Relaxed structures from a DFT study of interstitial H at the perfect basal screw dislocation in GaN (P63mc)

They can include metastable forms and reference structures, such as a clean host or a free molecule. Learned potentials proposed many of the starting structures, and made any amorphous part.

The defect in the perfect supercell (Ga288HN288, charge +1), relaxed in r2SCAN:
577
Lattice="16.5425 -15.5511 0 16.5425 15.5511 0 0 0 12.7345" pbc="T T T"
N 14.705 -10.999 0
Ga 12.864 -10.362 0.002
N 12.868 -8.413 0.002
N 18.381 -8.412 0
N 23.894 -8.416 0.001
Ga 9.194 -7.778 0.002
Ga 14.705 -7.771 0.001
Ga 20.22 -7.773 0
N 9.195 -5.825 0.001
N 14.707 -5.821 0.001
N 20.219 -5.822 0.001
N 25.732 -5.825 0.003
Ga 7.359 -5.189 0.001
Ga 12.869 -5.183 0.001
Ga 18.382 -5.181 0.001
Ga 23.894 -5.185 0.002
N 7.356 -3.234 0
N 12.869 -3.231 0.001
N 18.381 -3.23 0.002
N 23.895 -3.232 0.003
N 29.41 -3.233 0.008
Ga 3.691 -2.606 -0.001
Ga 9.197 -2.595 0
Ga 14.707 -2.591 0.001
Ga 20.219 -2.592 0.002
Ga 25.731 -2.595 0.004
N 9.194 -0.642 0
N 14.706 -0.639 0.001
N 20.22 -0.639 0.003
N 25.733 -0.642 0.004
N 31.256 -0.636 0.021
Ga 12.869 -0.001 0.001
Ga 18.381 -0.001 0.002
Ga 23.893 -0.002 0.003
Ga 29.394 -0.002 0.001
N 12.866 1.952 0.001
N 18.382 1.953 0.003
N 23.897 1.951 0.003
N 29.411 1.95 0.004
Ga 9.194 2.59 -0.001
Ga 14.705 2.59 0.002
Ga 20.22 2.589 0.003
Ga 25.732 2.59 0.003
N 9.189 4.543 0.001
N 14.704 4.544 0.003
N 20.221 4.544 0.003
N 25.736 4.542 0.003
Ga 7.354 5.184 -0.001
Ga 12.866 5.18 0.002
Ga 18.382 5.179 0.003
Ga 23.897 5.18 0.003
N 12.865 7.135 0.003
N 18.383 7.136 0.004
N 23.899 7.134 0.002
Ga 9.19 7.773 0.002
Ga 14.703 7.767 0.002
Ga 20.225 7.765 0.002
N 14.703 9.725 0.003
N 20.227 9.722 0.002
Ga 12.862 10.36 0.005
N 18.391 12.307 0.007
Ga 14.698 12.946 0.01
H 16.894 14.56 0.627
N 0.855 -0.693 1.476
N 15.612 -13.57 1.602
Ga 17.457 -12.947 1.581
N 11.95 -11.007 1.594
N 17.461 -11.007 1.589
Ga 15.622 -10.359 1.593
Ga 21.142 -10.361 1.592
N 10.113 -8.416 1.594
N 15.625 -8.412 1.593
N 21.137 -8.414 1.593
Ga 11.949 -7.773 1.594
Ga 17.462 -7.77 1.592
Ga 22.977 -7.775 1.593
N 6.439 -5.827 1.593
N 11.951 -5.822 1.593
N 17.463 -5.821 1.593
N 22.976 -5.824 1.594
Ga 10.113 -5.186 1.593
Ga 15.625 -5.181 1.593
Ga 21.138 -5.183 1.593
Ga 26.649 -5.188 1.596
N 4.601 -3.237 1.593
N 10.112 -3.232 1.592
N 15.625 -3.23 1.593
N 21.138 -3.231 1.594
N 26.651 -3.233 1.597
Ga 6.444 -2.599 1.592
Ga 11.951 -2.593 1.593
Ga 17.463 -2.591 1.593
Ga 22.975 -2.593 1.595
Ga 28.484 -2.597 1.599
N 6.44 -0.644 1.591
N 11.95 -0.64 1.593
N 17.463 -0.638 1.594
N 22.977 -0.64 1.595
N 28.49 -0.641 1.598
Ga 4.618 0.003 1.585
Ga 10.114 -0.002 1.592
Ga 15.625 0 1.593
Ga 21.138 -0.001 1.595
Ga 26.645 -0.002 1.596
N 4.597 1.951 1.586
N 10.109 1.951 1.592
N 15.624 1.953 1.594
N 21.139 1.952 1.595
N 26.653 1.951 1.595
Ga 6.442 2.593 1.59
Ga 11.949 2.59 1.593
Ga 17.462 2.59 1.594
Ga 22.977 2.589 1.595
Ga 28.486 2.594 1.595
N 6.432 4.543 1.591
N 11.946 4.543 1.594
N 17.462 4.545 1.595
N 22.979 4.542 1.595
Ga 10.109 5.181 1.593
Ga 15.624 5.179 1.595
Ga 21.141 5.177 1.595
Ga 26.652 5.183 1.595
N 10.108 7.134 1.594
N 15.624 7.137 1.596
N 21.143 7.132 1.594
Ga 11.945 7.77 1.595
Ga 17.463 7.766 1.596
Ga 22.982 7.769 1.594
N 11.946 9.726 1.597
N 17.465 9.731 1.598
Ga 15.613 10.341 1.599
Ga 21.146 10.355 1.594
N 15.625 12.308 1.606
Ga 17.486 12.805 1.634
Ga 32.029 0.076 1.652
N 18.369 -13.62 3.163
Ga 14.689 -12.933 3.204
N 14.703 -10.995 3.188
N 20.214 -11.012 3.18
Ga 12.861 -10.36 3.187
Ga 18.38 -10.361 3.181
N 12.868 -8.412 3.186
N 18.381 -8.414 3.183
N 23.893 -8.417 3.185
Ga 9.194 -7.778 3.186
Ga 14.706 -7.772 3.186
Ga 20.219 -7.772 3.184
N 9.195 -5.825 3.185
N 14.707 -5.822 3.185
N 20.219 -5.822 3.185
N 25.732 -5.825 3.187
Ga 7.359 -5.19 3.186
Ga 12.869 -5.183 3.185
Ga 18.382 -5.181 3.185
Ga 23.893 -5.186 3.186
N 7.356 -3.235 3.184
N 12.869 -3.231 3.185
N 18.382 -3.23 3.185
N 23.894 -3.233 3.187
N 29.407 -3.234 3.191
Ga 3.694 -2.613 3.187
Ga 9.197 -2.595 3.184
Ga 14.707 -2.591 3.185
Ga 20.219 -2.592 3.186
Ga 25.73 -2.595 3.189
N 3.66 -0.652 3.159
N 9.193 -0.642 3.184
N 14.706 -0.639 3.185
N 20.22 -0.639 3.186
N 25.733 -0.642 3.189
N 31.222 -0.645 3.216
Ga 1.87 0.015 3.238
Ga 7.361 -0.002 3.182
Ga 12.869 -0.001 3.185
Ga 18.382 -0.001 3.186
Ga 23.893 -0.002 3.187
Ga 29.375 0.001 3.204
N 7.352 1.949 3.182
N 12.867 1.952 3.185
N 18.382 1.953 3.186
N 23.896 1.951 3.187
N 29.406 1.952 3.189
Ga 3.682 2.594 3.174
Ga 9.193 2.59 3.184
Ga 14.705 2.59 3.185
Ga 20.22 2.589 3.186
Ga 25.732 2.59 3.188
N 9.189 4.542 3.184
N 14.704 4.544 3.186
N 20.221 4.544 3.187
N 25.736 4.543 3.187
Ga 7.353 5.183 3.184
Ga 12.865 5.179 3.186
Ga 18.382 5.179 3.187
Ga 23.897 5.18 3.187
N 12.864 7.134 3.187
N 18.383 7.136 3.188
N 23.899 7.134 3.186
Ga 9.189 7.772 3.186
Ga 14.702 7.765 3.19
Ga 20.226 7.762 3.187
N 14.701 9.722 3.193
N 20.229 9.719 3.188
Ga 18.392 10.327 3.203
Ga 12.86 10.359 3.19
N 18.4 12.295 3.218
Ga 14.697 12.945 3.197
N 15.62 -13.6 4.778
Ga 17.453 -12.956 4.775
N 11.949 -11.007 4.779
N 17.462 -11.012 4.77
Ga 15.624 -10.36 4.78
Ga 21.137 -10.368 4.774
N 10.113 -8.416 4.778
N 15.626 -8.413 4.777
N 21.136 -8.418 4.775
Ga 11.949 -7.774 4.778
Ga 17.463 -7.771 4.776
Ga 22.975 -7.777 4.776
N 6.439 -5.826 4.778
N 11.951 -5.823 4.777
N 17.463 -5.822 4.776
N 22.975 -5.825 4.778
Ga 10.114 -5.186 4.777
Ga 15.626 -5.182 4.777
Ga 21.138 -5.183 4.777
Ga 26.648 -5.189 4.78
N 4.601 -3.236 4.779
N 10.112 -3.233 4.776
N 15.625 -3.23 4.777
N 21.138 -3.232 4.778
N 26.65 -3.235 4.78
Ga 6.442 -2.599 4.777
Ga 11.951 -2.593 4.777
Ga 17.463 -2.591 4.777
Ga 22.975 -2.594 4.779
Ga 28.484 -2.599 4.785
N 0.907 -0.652 4.751
N 6.428 -0.644 4.768
N 11.949 -0.64 4.776
N 17.463 -0.639 4.777
N 22.977 -0.641 4.779
N 28.48 -0.644 4.791
Ga 4.6 -0.005 4.773
Ga 10.113 -0.002 4.775
Ga 15.625 0 4.777
Ga 21.138 -0.002 4.778
Ga 26.641 -0.002 4.785
Ga 32.151 0.004 4.795
N 4.588 1.945 4.765
N 10.109 1.951 4.775
N 15.624 1.953 4.777
N 21.139 1.952 4.778
N 26.651 1.95 4.78
Ga 6.434 2.589 4.772
Ga 11.948 2.589 4.777
Ga 17.463 2.589 4.778
Ga 22.977 2.589 4.779
Ga 28.484 2.594 4.784
N 6.43 4.54 4.774
N 11.946 4.543 4.778
N 17.463 4.544 4.779
N 22.979 4.542 4.779
Ga 10.109 5.181 4.777
Ga 15.623 5.178 4.779
Ga 21.141 5.178 4.779
Ga 26.652 5.183 4.779
N 10.108 7.134 4.778
N 15.623 7.133 4.781
N 21.142 7.133 4.78
Ga 11.945 7.77 4.779
Ga 17.461 7.762 4.783
Ga 22.981 7.77 4.779
N 11.945 9.725 4.781
N 17.46 9.719 4.787
Ga 15.621 10.355 4.784
Ga 21.147 10.357 4.781
N 15.622 12.315 4.784
Ga 17.457 12.938 4.793
N 18.377 -13.606 6.357
Ga 14.7 -12.956 6.375
N 14.707 -11.007 6.369
N 20.217 -11.012 6.364
Ga 12.866 -10.366 6.37
Ga 18.382 -10.367 6.365
N 12.869 -8.415 6.369
N 18.381 -8.417 6.366
N 23.893 -8.418 6.368
Ga 9.194 -7.778 6.37
Ga 14.706 -7.773 6.37
Ga 20.219 -7.775 6.367
N 9.195 -5.825 6.369
N 14.707 -5.822 6.369
N 20.219 -5.824 6.368
N 25.731 -5.826 6.371
Ga 7.358 -5.189 6.37
Ga 12.87 -5.183 6.369
Ga 18.382 -5.182 6.368
Ga 23.893 -5.186 6.37
N 7.356 -3.234 6.368
N 12.869 -3.231 6.368
N 18.382 -3.231 6.369
N 23.894 -3.233 6.371
N 29.409 -3.235 6.374
Ga 3.68 -2.601 6.37
Ga 9.196 -2.595 6.368
Ga 14.707 -2.592 6.369
Ga 20.219 -2.592 6.37
Ga 25.73 -2.596 6.373
N 3.671 -0.645 6.357
N 9.189 -0.641 6.365
N 14.706 -0.639 6.369
N 20.22 -0.639 6.37
N 25.731 -0.643 6.375
N 31.246 -0.644 6.379
Ga 1.838 -0.005 6.367
Ga 7.354 -0.003 6.363
Ga 12.869 -0.001 6.368
Ga 18.381 -0.001 6.37
Ga 23.892 -0.003 6.372
Ga 29.403 -0.002 6.378
N 7.349 1.949 6.363
N 12.867 1.952 6.368
N 18.382 1.952 6.37
N 23.896 1.951 6.371
N 29.41 1.95 6.372
Ga 3.676 2.59 6.362
Ga 9.191 2.589 6.366
Ga 14.705 2.589 6.369
Ga 20.22 2.589 6.37
Ga 25.731 2.59 6.372
N 9.188 4.542 6.368
N 14.704 4.543 6.371
N 20.221 4.543 6.371
N 25.735 4.542 6.371
Ga 7.352 5.181 6.366
Ga 12.866 5.18 6.37
Ga 18.383 5.178 6.372
Ga 23.897 5.18 6.371
N 12.865 7.134 6.371
N 18.383 7.133 6.373
N 23.899 7.134 6.37
Ga 9.189 7.772 6.37
Ga 14.703 7.769 6.373
Ga 20.222 7.768 6.371
N 14.703 9.725 6.375
N 20.221 9.725 6.37
Ga 12.864 10.361 6.373
Ga 18.384 10.356 6.376
N 18.382 12.315 6.375
Ga 14.7 12.951 6.379
N 15.625 -13.601 7.963
Ga 17.461 -12.959 7.954
N 11.95 -11.008 7.962
N 17.463 -11.01 7.956
Ga 15.625 -10.364 7.96
Ga 21.139 -10.368 7.956
N 10.113 -8.417 7.961
N 15.626 -8.415 7.96
N 21.137 -8.417 7.958
Ga 11.95 -7.775 7.961
Ga 17.463 -7.773 7.958
Ga 22.975 -7.777 7.96
N 6.437 -5.826 7.96
N 11.951 -5.824 7.96
N 17.463 -5.823 7.96
N 22.975 -5.825 7.961
Ga 10.114 -5.186 7.96
Ga 15.626 -5.182 7.96
Ga 21.138 -5.184 7.96
Ga 26.65 -5.188 7.963
N 4.598 -3.235 7.96
N 10.113 -3.233 7.959
N 15.625 -3.23 7.96
N 21.138 -3.232 7.961
N 26.652 -3.234 7.964
Ga 6.439 -2.597 7.959
Ga 11.951 -2.593 7.96
Ga 17.463 -2.591 7.961
Ga 22.975 -2.594 7.962
Ga 28.488 -2.597 7.966
N 0.917 -0.645 7.952
N 6.433 -0.643 7.955
N 11.949 -0.64 7.959
N 17.463 -0.639 7.961
N 22.976 -0.641 7.964
N 28.491 -0.643 7.968
Ga 4.599 -0.004 7.951
Ga 10.113 -0.002 7.956
Ga 15.625 -0.001 7.961
Ga 21.137 -0.002 7.962
Ga 26.65 -0.003 7.965
Ga 32.163 -0.001 7.968
N 4.593 1.948 7.952
N 26.654 1.95 7.963
N 10.109 1.951 7.957
N 15.624 1.952 7.961
N 21.139 1.951 7.962
Ga 6.435 2.59 7.955
Ga 11.948 2.59 7.959
Ga 17.462 2.589 7.962
Ga 22.976 2.589 7.963
Ga 28.488 2.591 7.964
N 6.432 4.541 7.958
N 11.946 4.543 7.961
N 17.462 4.543 7.963
N 22.978 4.543 7.962
Ga 10.109 5.181 7.959
Ga 15.624 5.179 7.962
Ga 21.14 5.179 7.962
Ga 26.653 5.182 7.962
N 10.108 7.134 7.961
N 15.624 7.135 7.964
N 21.141 7.134 7.962
Ga 11.946 7.771 7.963
Ga 17.462 7.768 7.964
Ga 22.98 7.771 7.962
N 11.947 9.726 7.965
N 17.462 9.726 7.965
Ga 15.623 10.36 7.966
Ga 21.143 10.36 7.962
N 15.624 12.317 7.968
Ga 17.461 12.949 7.966
N 18.381 -13.602 9.547
N 20.219 -11.008 9.549
Ga 18.384 -10.362 9.546
Ga 20.22 -7.773 9.55
N 7.356 -3.235 9.549
N 3.678 -0.642 9.546
N 9.195 -0.642 9.548
Ga 1.843 -0.003 9.536
Ga 7.363 -0.003 9.543
N 7.353 1.95 9.546
Ga 3.68 2.594 9.544
Ga 9.193 2.59 9.549
Ga 7.354 5.183 9.549
Ga 14.702 -12.955 9.551
N 14.707 -11.006 9.552
Ga 12.867 -10.366 9.553
N 12.869 -8.415 9.553
N 18.381 -8.414 9.55
N 23.894 -8.416 9.551
Ga 9.194 -7.778 9.553
Ga 14.706 -7.772 9.551
N 9.195 -5.825 9.552
N 14.707 -5.822 9.552
N 20.219 -5.822 9.552
N 25.732 -5.825 9.554
Ga 7.359 -5.189 9.551
Ga 12.869 -5.183 9.552
Ga 18.382 -5.182 9.552
Ga 23.894 -5.186 9.553
N 12.869 -3.231 9.552
N 18.381 -3.23 9.552
N 23.895 -3.233 9.554
N 29.412 -3.233 9.558
Ga 3.683 -2.598 9.55
Ga 9.196 -2.595 9.55
Ga 14.707 -2.591 9.552
Ga 20.219 -2.592 9.553
Ga 25.731 -2.596 9.555
N 14.706 -0.639 9.552
N 20.219 -0.64 9.554
N 25.734 -0.642 9.556
N 31.252 -0.641 9.564
Ga 12.868 -0.001 9.551
Ga 18.381 -0.001 9.553
Ga 23.894 -0.003 9.555
Ga 29.408 -0.002 9.557
N 12.866 1.952 9.551
N 18.382 1.952 9.553
N 23.897 1.951 9.554
N 29.412 1.95 9.556
Ga 14.705 2.589 9.553
Ga 20.22 2.589 9.554
Ga 25.732 2.59 9.554
N 9.19 4.543 9.551
N 14.704 4.544 9.554
N 20.221 4.543 9.554
N 25.736 4.542 9.554
Ga 12.866 5.18 9.553
Ga 18.382 5.179 9.554
Ga 23.897 5.18 9.554
N 12.866 7.135 9.554
N 18.383 7.134 9.555
N 23.899 7.134 9.553
Ga 9.189 7.773 9.553
Ga 14.704 7.77 9.555
Ga 20.222 7.769 9.553
N 14.705 9.727 9.558
N 20.222 9.725 9.553
Ga 12.865 10.362 9.556
Ga 18.385 10.358 9.554
N 18.385 12.318 9.557
Ga 14.704 12.954 9.56
N 15.627 -13.593 11.148
Ga 17.46 -12.942 11.127
N 11.95 -11.008 11.145
N 17.463 -11 11.14
Ga 15.623 -10.358 11.141
Ga 21.142 -10.361 11.137
N 10.113 -8.416 11.145
N 15.625 -8.411 11.144
N 21.138 -8.412 11.142
Ga 11.95 -7.774 11.144
Ga 17.463 -7.771 11.142
Ga 22.977 -7.775 11.143
N 6.439 -5.826 11.144
N 11.951 -5.823 11.144
N 17.463 -5.821 11.143
N 22.976 -5.823 11.145
Ga 10.114 -5.186 11.143
Ga 15.625 -5.182 11.144
Ga 21.138 -5.183 11.144
Ga 26.649 -5.188 11.146
N 4.6 -3.235 11.142
N 10.112 -3.233 11.143
N 15.625 -3.23 11.144
N 21.138 -3.231 11.145
N 26.653 -3.233 11.148
Ga 6.444 -2.599 11.141
Ga 11.951 -2.593 11.143
Ga 17.463 -2.591 11.144
Ga 22.975 -2.594 11.146
Ga 28.487 -2.598 11.147
N 6.448 -0.644 11.137
N 11.949 -0.64 11.143
N 17.462 -0.639 11.145
N 22.977 -0.641 11.146
N 28.491 -0.643 11.147
Ga 4.627 0 11.12
Ga 10.114 -0.002 11.141
Ga 15.625 0 11.144
Ga 21.138 -0.002 11.145
Ga 26.648 -0.003 11.146
Ga 32.165 0.013 11.145
N 26.654 1.95 11.146
N 4.599 1.952 11.137
N 10.109 1.951 11.142
N 15.624 1.953 11.145
N 21.139 1.952 11.146
Ga 6.442 2.593 11.138
Ga 11.949 2.59 11.143
Ga 17.462 2.59 11.145
Ga 22.977 2.589 11.146
Ga 28.487 2.592 11.144
N 6.434 4.544 11.141
N 11.947 4.543 11.144
N 17.462 4.544 11.146
N 22.979 4.542 11.145
Ga 10.109 5.181 11.143
Ga 15.624 5.179 11.145
Ga 21.14 5.178 11.145
Ga 26.653 5.183 11.145
N 10.108 7.135 11.145
N 15.624 7.135 11.146
N 21.142 7.133 11.144
Ga 11.946 7.771 11.145
Ga 17.462 7.766 11.145
Ga 22.981 7.77 11.144
N 11.947 9.727 11.147
N 17.462 9.725 11.145
Ga 15.624 10.361 11.148
Ga 21.146 10.359 11.142
Ga 17.47 12.946 11.144
N 0.931 -0.636 11.155
N 15.629 12.323 11.155
Ga 1.954 0.073 12.645
N 18.393 -13.571 12.726
Ga 14.694 -12.941 12.726
N 20.223 -10.996 12.732
Ga 18.383 -10.359 12.731
N 3.714 -0.646 12.723
Ga 7.363 -0.002 12.732
N 7.353 1.95 12.732
Ga 3.7 2.616 12.728
Ga 18.391 10.341 12.731
